formula	case	theory	remark	C_Q(¹⁷O) [MHz]	quadrupole asymmetry parameter η
InGaZnO4 (amorphous, low density, 4.75 g/cm³)	O atom (bonded to 2 In, 1 Ga and 1 Zn; 2.65 Å from the defect) at an O vacancy holding one H (charge -1; as H on metal; the missing O was bonded to 1 In, 1 Ga and 2 Zn; nearest metals Zn at 1.7 Å, Ga at 2.0 Å, Zn at 2.3 Å, In at 2.5 Å and Zn at 3.2 Å)	r²SCAN	such values missed their lab check; a learned potential made the glass; it may ionize in a larger cell; metals trap two of the electrons, and in HSE06 such forms are almost never as stable as charge +1	2.52	0.23